Formula & System & Theory & Remark & Trap energy above the monoclinic HfO$_{2}$ valence band, +4/+2 transition [eV] & Energy of the monoclinic HfO$_{2}$ CBM above the (+4/+2) defect transition level [eV] & Fermi level above the amorphous SiO$_{2}$ VBM at which charge states +4 and +2 have equal formation energy [eV] & E$_{C}$ − E$_{t}$ (+4/+2, a-SiO$_{2}$) [eV] \\
\hline
interstitial Hf near the interface of monoclinic HfO2(001) on amorphous SiO2 & 1.1 Å into the amorphous SiO2 from interface 2, bonded to 5 O at charge +4, bonded to 6 O at charge -2 & DFT-HSE06 & one site in one model; includes a wider rearrangement of the stack; the defect moves or rebonds away from this site; not converged with the cell's size; this method missed its lab check & 3.20 & 2.48 & 3.81 & 3.66 \\